| Crystal | Symmetry | Case | Method | Remark | E_seg per C atom (bulk → relaxed cleavage surface, negative values weaken cohesion) [eV] | Relative change in relaxed W_sep vs. the pure crystal [%] | Relaxed work of separation W_sep (both surfaces combined) [J m⁻²] |
|---|---|---|---|---|---|---|---|
| TaN | P-6m2 | cleavage through a sheet of C on N sites in the (10-10) plane, WC-type structure, 2.95 C per nm² or 1 per 4 primitive cells of the plane, neutral cell, cut between atomic planes 1.70 Å apart, with N outermost on one side and Ta on the other | RPBE on rescaled r2SCAN geometries | not checked against measurements; may be of another magnetic state; the clean faces are a reconstruction, which may need heat to form | 0.30 | 4.8 | 3.06 |